First-principles data

| Compound | System | Method | Remark | Result |
|---|---|---|---|---|
| molecular N2 interstitial defect in low-density a-InGaZnO4 (5.24 g/cc) | mean across sites adjacent to voids | DD-PBE0 | a learned potential made the glass; not checked against measurements; a lower hop is often missed; one hop doesn't show how mobile it is; the sites that gave a value needn't be typical | E_mig of the lowest-barrier single jump of N2 at q = 0 1.83 eV |
| interstitial H in amorphous In-Sn oxide (In:Sn = 5:1) | mean over 3 sites with 2 In + 1 Sn around the hydroxyl's O | hybrid DFT (HSE06) | a learned potential made the glass; not checked against measurements | minimum single-hop proton migration barrier to another O, q = +1 0.55 eV |
| an O vacancy in amorphous In-Sn oxide (In:Sn = 1:1) | mean over sites | hybrid DFT (HSE06) | a learned potential made the glass; not checked against measurements | lowest one-hop vacancy diffusion barrier, q = +2 0.64 eV |
| O vacancy with one H inside, in amorphous GaSnO (cation ratio Ga:Sn = 1:1) | mean value over the sites | HSE06 (relaxed in HSE06) | a learned potential made the glass; not checked against measurements | minimum barrier for a single hop converting M–H to hydroxyl, q = +1 1.13 eV |
| O-vacancy defect in a-In-Sn-Zn-O of metal composition In:Sn:Zn = 4:1:1 (atomic) | site-averaged, N = 3, O-site neighbors: 1 In, 1 Sn, 1 Zn | hybrid DFT (HSE06) | a learned potential made the glass; not checked against measurements | lowest one-hop vacancy diffusion barrier, q = +2 0.58 eV |